DFT results

HSE run on Ca2Co3O8 (space group C2/m), Ru substituting for Co (site 1 of 2), 1 in 6 finished: DOS within ~0.4 eV of EF = 0.096 states/eV per atom, spin polarization near EF = -99.85 %, net spin magnetic moment per cell = 7 μ_B, largest local spin magnetic moment μ_spin = 1.866 μ_B
r2SCAN+SOC run on Hf-Zr-Mo-Zn compound HfZrMoZn (space group F-43m, No. 216), (110) surface plane, 4.7 Å film finished: calculated electronic band gap = 0.0 eV
HSE run on cesium aluminum chloride (CsAlCl4) (space group Pnma, No. 62), (100) surface plane, 11.6 Å film finished: valence band maximum below the vacuum level = 8.2 eV
r²SCAN run on scandium niobium boride ScNbB3 (space group Cmcm, No. 63), (001) surface plane, 9.3 Å film finished: vacuum work function = 3.8 eV
PET-MAD-S 1.6 (machine-learned potential) run on calcium rhodium phosphide CaRhP (space group I4_1md, No. 109) finished: E_f = -1.1 eV atom⁻¹
LDA run on Ge4SSe3, Ga dopant on a Ge site (site 3 of 4) in a sheet, 1 in 16 (remark: doubtful) finished: net spin magnetic moment per cell = 0.403 μ_B, largest local spin magnetic moment μ_spin = 0.074 μ_B
HSE run on PbAt2 (space group P6_3mc, No. 186), two-dimensional crystal, 2 layers finished: CBM effective mass = 0.19 m0
HSE run on lanthanum zinc aluminum silicide La3ZnAl3Si2 (space group P-62m, No. 189) finished: DOS within ~0.2 eV of EF = 0.282 states/eV per atom